DFT results

w-AlN with 33.3% Sc on the cation sublattice, ordered as complete columns parallel to c, supercell of Al32Sc16N48, σ_ij = 0 for all components by r2SCAN+rVV10 => effective coordination number of Al 4.0, mean bond length of Al 1.903 Å, effective coordination number of Sc 4.0, mean bond length of Sc 2.077 Å, effective coordination number of N 3.8, mean bond length of N 1.944 Å
rutile TiO2 with 1 Hf for Ti in 8 formula units, (110) film at +2% biaxial strain, space group Cm, the ideal rutile cell's axes a ≤ b by DFT (LDA) (remark: not checked against measurements; functionals disagree on whether it's polar; for one orientation of the dopants; the cell is polar, so this may be a frozen ferroelectric's response; its symmetry isn't settled; undoped rutile TiO2 comes out much too soft; includes local shifts around the defects) => ionic polarization from formal charges 2.3 μC/cm²
adsorbate-free Rh(111), N atom (bonded to 2 H and N, and to Rh of the surface; one of 2 alike) of intact adsorbed N2H4, at a coverage of 1.01/nm² by PBEsol ΔSCF on r2SCAN+rVV10 geometries (remark: not checked against measurements) => core-level N 1s binding-energy shift (relative to N bonded to 2 H and N in gaseous N2H4, after adding the adsorbate-free surface's work function) 0.39 eV
vacuum-separated Hf0.5Zr0.5O2 (110) slab containing 6 cation planes and constructed from the tetragonal structure (space group P42/nmc), cations ordered in alternating Hf and Zr planes, 2 HF added to each face of the 26 Å² surface cell, Miller indices for a 3.6 × 3.6 × 5.2 Å cell by r2SCAN+rVV10 (remark: not checked against measurements; it may have no barrier to the lower form; only metastable) => spacing between cation layers 1 and 2 (counted from the surface, mean of both faces) 2.538 Å, spacing between cation layers 2 and 3 (counted from the surface, mean of both faces) 2.526 Å, spacing between cation layers 3 and 4 (counted from the surface, mean of both faces) 2.534 Å
the gas-phase reaction SiF3(NEtMe) → SiF3 + NEtMe by PBE0-D3(BJ) (remark: not checked against measurements) => bond dissociation enthalpy at 298 K 418.5 kJ/mol, reaction entropy at 298 K and 1 bar 186 J/(mol K)
a single Au adatom at a close-packed step of Cu(100) by transition-state theory on PBEsol with r2SCAN+rVV10's prefactor (remark: the same calculation in r2SCAN+rVV10 missed its lab check on barriers; the prefactor is assumed, and may be tenfold off) => rate per path of descending the step by exchange (25 °C) 0.72 s⁻¹, rate per path of descending the step by exchange (100 °C) 230 s⁻¹, rate per path of descending the step by exchange (250 °C) 160000 s⁻¹, rate per path of descending the step by exchange (400 °C) 6.3e+06 s⁻¹
O_i defect in amorphous In-Ga-Zn oxide, cation ratio In:Ga:Zn = 10:1:1, charge 0, as a peroxide ion, with O bonded to In at 2.18 Å, In at 2.26 Å, and O bonded to In at 2.16 Å, In at 2.22 Å by DFT-r2SCAN (remark: a learned potential made the glass) => O-O bond length 1.489 Å, highest harmonic wavenumber of the defect's atoms, with the host held 867 cm-1, mean Bader charge of that O -0.73 e
gas-phase dissociative ionization e⁻ + Ge(OMe)4 → Ge(OMe)3⁺ + OCH3 + 2 e⁻ by PBE0-D3(BJ)//ωB97X-D3(BJ) (remark: not checked against measurements) => thermochemical threshold energy at 0 K 10.74 eV
(N2)_i in low-density a-InGaZnO4 (ρ = 5.24 g cm⁻³), E_F = E_C, N2 gas reference by HISS (remark: a learned potential made the glass; not checked against measurements; without dispersion) => standard deviation over sites beside voids of the formation energy (charge 0) 0.12 eV
otherwise clean GaN(11-20), reaction NH2* → NH* + H* (decomposition of an adsorbed fragment; the group's H moves to a surface N atom that is three or more bonds from its site, and its N atom bonds to a surface Ga atom that is two bonds from its site) at two bonded surface atoms (Ga-NH2 and N-H), 1.14 nm² cell by transition-state theory on ωB97M-V//r2SCAN+rVV10 (remark: r2SCAN+rVV10 missed its lab check on barriers) => log10 of the rate constant of crossing the barrier in s⁻¹ (700 °C) 3.1, log10 of the rate constant of crossing the barrier in s⁻¹ (900 °C) 4.7, log10 of the rate constant of crossing the barrier in s⁻¹ (1100 °C) 5.8
Ta in Im-3m, interstitial hydrogen, energetically preferred site, H with 4 neighboring Ta, referenced to H2 gas by DFT-r2SCAN => solution energy (without zero-point energy) -0.48 eV, solution energy (with zero-point energy) -0.38 eV
Sb in place of one Ir atom 0.6 Å below the Si-terminated IrSi(011) surface, axes b < a < c, Sb relaxes off the site by rev-vdW-DF2 (remark: this method missed its lab check on pure metals; metastable, as the impurity lies lower away from the site; reference state: a whole plane shifted sideways, so it may depend on the slab's size; reference state: metastable, as a structure with a displaced host atom lies lower) => segregation energy (from the like site 3.5 Å deep, negative if this site is favored) -2.39 eV
amorphous SiO2 with 4.1 OH/nm², RuO4 adsorbed on a full inhibitor layer of 1,3-dimethylimidazol-2-ylidene (bound by IMe + H* → C5H9N2*; 0.7 per nm²), at a gas pressure of 10 Pa, in a 1.45 nm² simulation cell by transition-state theory on rev-vdW-DF2//r2SCAN+rVV10 (remark: not checked against measurements; one patch of a glass that a learned potential made; the slab has a lower form; with estimated vibrations) => log10 of the equilibrium fractional coverage by the intact molecule, ignoring reactions (250 °C) -7.2
Si(111) surface with each topmost Si atom bonded to one H atom, etch step (*Si)SiHF2 + HCl(g) → *SiH + SiHClF2(g) (HCl breaking the last Si-Si back bond), simulation cell of 1.15 nm² by transition-state theory on HSE06-D3(BJ)//r2SCAN+rVV10 with a CCSD(T) cluster correction (remark: r2SCAN+rVV10 missed its lab check on barriers) => log10 of the rate of crossing the barrier in s⁻¹ (from the gas at 1 Torr, per free site, 25 °C) -23.5, log10 of the rate of crossing the barrier in s⁻¹ (from the gas at 1 Torr, per free site, 250 °C) -12.5, log10 of the rate of crossing the barrier in s⁻¹ (from the gas at 1 Torr, per free site, 600 °C) -6.5, log10 of the rate constant of crossing the barrier in s⁻¹ (from the adsorbed state, 25 °C) -17.3, log10 of the rate constant of crossing the barrier in s⁻¹ (from the adsorbed state, 250 °C) -5.1
gaseous AlMe(Me-amd)⁻, singlet, anion of: (N,N'-dimethylacetamidinato)(methyl)aluminium by ωB97X-D3(BJ) => Hirshfeld charge on the Al atom -0.20 e, Hirshfeld charge on the methyl ligand -0.39 e, Hirshfeld charge on the N,N'-dimethylacetamidinato ligand -0.41 e
conversion of Al(N(CH3)2)3* and ScI3* into Al(N(CH3)2)3I* and ScI2* on aluminum/scandium-terminated Al3Sc(111) by RPBE//rev-vdW-DF2 (remark: this method puts whole depositions too far uphill) => reaction energy (each species adsorbed separately) 1.22 eV
electron-impact fragmentation of GaHCl gas into the cation GaH⁺ and the atomic anion Cl⁻ by PBE0-D3(BJ)//ωB97X-D3(BJ) (remark: not checked against measurements) => thermochemical threshold energy at 0 K 7.85 eV
gas-phase dissociative ionization e⁻ + MoCp2(NH2) → MoCp2 + NH2⁺ + 2 e⁻ by PBE0-D3(BJ)//ωB97X-D3(BJ) (remark: not checked against measurements) => thermochemical threshold energy at 0 K 13.34 eV
isolated neutral Y–Pd diatomic system, lowest-energy state found, with respect to the isolated atoms by scalar-relativistic r2SCAN (remark: not checked against measurements) => interaction energy (0.3 Å apart) 10662.9 eV, interaction energy (0.35 Å apart) 7268.5 eV, interaction energy (0.4 Å apart) 5134.7 eV, interaction energy (0.45 Å apart) 3607.2 eV, interaction energy (0.5 Å apart) 2608.5 eV, interaction energy (0.6 Å apart) 1477.3 eV
pristine RuAl(110), O atom (bonded to H, and to Al and 2 Ru of the surface) of intact adsorbed OH, at a coverage of 1.00/nm² by RPBE ΔSCF on r2SCAN+rVV10 geometries (remark: its lab check passed, but had no case like this) => core-level O 1s binding energy (from the Fermi level, calibrated to one measured line) 532.12 eV
the Σ83 (735)[11-2] symmetric tilt grain boundary in bcc W by DFT-r2SCAN => radius of the largest interstitial hole, to the nearest nucleus 2.26 Å
β-Si3N4(0001) with 6.0 NH2 and 6.0 NH per nm², reaction N-H* + SiH3(NSi2H6) → N-SiH3* + disilazane (first ligand exchange), 1.50 nm² cell by transition-state theory on ωB97M-V//r2SCAN+rVV10 with a CCSD(T) cluster correction (remark: r2SCAN+rVV10 missed its lab check on barriers; a higher saddle may lie on the way; a lower path may exist) => log10 of the rate constant of crossing the barrier in s⁻¹ (from the adsorbed state, 300 °C) 1.7, log10 of the rate constant of crossing the barrier in s⁻¹ (from the adsorbed state, 400 °C) 3.1
cyclo[C(CH2CH3)CH2CH2CHCHCH]* on Ru(10-11) by detailed balance with unit sticking on rev-vdW-DF2 (remark: this method missed its lab check on binding energies) => log10 of the desorption rate constant in s⁻¹ (200 °C) -12.2, log10 of the desorption rate constant in s⁻¹ (300 °C) -6.8, log10 of the desorption rate constant in s⁻¹ (400 °C) -3.0
a-SiN:H ([H] = 20 at.%, cell composition Si44N62H26), one H2O molecule by transition-state theory on r2SCAN on r2SCAN+rVV10 geometries (remark: not checked against measurements; the glass is a bond-switching model; for the intact gas, which may also react with the glass; may be too low, as a cell with no path isn't counted; uncertain by an order of magnitude or more; a real film may be far more permeable; in some cells the gas reacts beyond the saddle) => log10 of the permeability in mol/(m s Pa) (dilute gas, 200 °C, median over 4 cells) -32.5, log10 of the permeability in mol/(m s Pa) (dilute gas, 400 °C, median over 4 cells) -27.5